Computed values

1. Hf2CSn MAX phase (P63/mmc): GGA-PBEsol electronic density of states near the Fermi level (within about 0.4 eV) 0.344 states/eV per atom
2. rock-salt ScN (Fm-3m), (001) surface, 8.9 Å film: GGA-PBE (remark: doubtful: it includes the strain energy of another functional's geometry) surface energy γ 1.14 J m⁻²
3. orthorhombic ordered CuIn$_{0.5}$Ga$_{0.5}$O$_2$ (#51), tin on the gallium site, sublattice concentration 1/4: GGA-PBEsol calculated gap between the highest occupied and lowest unoccupied levels 0.000 eV
4. α-lead fluoride(0 1 0) surface, thickness t = 3.9 Å: r²SCAN ionization potential (IP) 7.16 eV
5. hexagonal In (indium) (#194), (0001) facet, thickness t = 5.5 Å: r2SCAN+rVV10 electronic density of states near the Fermi level (within about 0.2 eV) 0.627 states/eV per atom
6. rhombohedral WSSe (#160), two-dimensional structure, 1L nanosheet: GGA-PBE (remark: doubtful) ionization potential (IP) 5.77 eV
7. trigonal ordered In$_{0.5}$Ga$_{0.25}$Al$_{0.25}$N (#156): GGA-PBEsol lattice parameter along the a axis 3.329 Å, c-axis lattice parameter 21.86 Å
8. orthorhombic ordered Zn$_{0.25}$Cd$_{0.25}$Hg$_{0.5}$S$_{0.75}$Se$_{0.25}$ (#25): HSE06@PBE calculated VBM–CBM gap 0.99 eV